According to optB88-vdW, a sheet of Pt3TiTeSe7 (space group Cm) (1 layer) has a formation energy of -0.41 eV/atom.

According to DFT-LDA, a neutral vacancy on the Ba sublattice in Ba2PI (space group No. 166) (cell size N_atoms = 28) has a net spin moment of the cell of 2 μB and a largest spin moment on one atom of 0.541 μB.

According to PBEsol+DMFT, a neutral In vacancy in Pd2InO4 (space group I41/a) (28-atom cell) has a largest lasting moment of a d shell in the paramagnet of 0.158 μB and a largest instantaneous moment of a d shell of 1.136 μB.

At the BEEF-vdW level, the (100) surface of CaMn2NP (space group No. 63) (7.1 Å slab) (remark: doubtful: it includes the strain energy of another functional's geometry) shows a surface energy of 1.59 J/m2.

At the HSE level, the (110) surface of Pd4NiAl5 (space group P4/mmm) (8.5 Å film) (remark: doubtful: it includes the strain energy of another functional's geometry) shows a surface energy of 1.38 J/m2.

According to r2SCAN+SOC, the (001) surface of Zr2ZnN (space group No. 63) (8.8 Å slab) has a work function of 3.47 eV.

According to r²SCAN, a (100) film of RhAs (about 11 Å thick, with Zr for the outermost As) has a work function of 2.82 eV.

In experiments on Cu3Si (phase not stated), the formation enthalpy is -13.6 kJ/mol. At the GGA-PBEsol level, Cu3Si (space group No. 194) shows a formation energy of -0.11 eV/atom.

At the GGA-PBEsol level, ScZrZn2 (space group No. 225) shows a formation energy of -0.32 eV/atom.

At the rev-vdW-DF2 level, a neutral vacancy on the Ge sublattice in SnGeBi2Te5 (space group No. 160) (cell size N_atoms = 36) shows a calculated gap between filled and empty levels of 0.000 eV.

According to GGA-PBEsol, the (101) surface of PtCuGa4 (space group P4/mmm) (6.7 Å film) (remark: doubtful) has a work function of 4.33 eV.

At the r²SCAN level, AgCuNiSn (space group Ama2) shows a lattice constant a of 4.355 Å, a lattice constant b of 8.904 Å and a lattice constant c of 6.211 Å.